crystal & symmetry & case & method & remark & result \\
\hline
B-Nb2O5 & C2/c & Zn on Nb's site, with the pure elements as reservoirs & r2SCAN with HSE06 band edges & not checked against measurements & formation energy with the Fermi level at midgap 8.01 eV; most stable charge state with the Fermi level at midgap -3 e \\
rhombohedral BaTiO3 & R3m & Sb on Ti's site, with the pure elements as reservoirs & r2SCAN with HSE06 band edges & not checked against measurements & formation energy with the Fermi level at midgap 4.97 eV; most stable charge state with the Fermi level at midgap 1 e \\
ordered Mg₀.₇₅Cd₀.₂₅Te & P4̄3m & beryllium substitutional on magnesium (Be_{Mg}), chemically ordered alloy, elemental reservoirs (Δμi = 0 for all species) & HSE06 hybrid DFT & not checked against measurements & formation energy with the Fermi level at midgap 1.36 eV; most stable charge state with the Fermi level at midgap 0.00 e; energy of formation for net charge 0 with the electron chemical potential at the VBM 1.36 eV \\
GaAlSb2 & P-4m2 & Er on Al's site, an ordered alloy, with the pure elements as reservoirs & rev-vdW-DF2 with HSE06 band edges & the guest's 4f shell is frozen; not checked against measurements & formation energy with the Fermi level at midgap 0.36 eV; most stable charge state with the Fermi level at midgap 0.00 e \\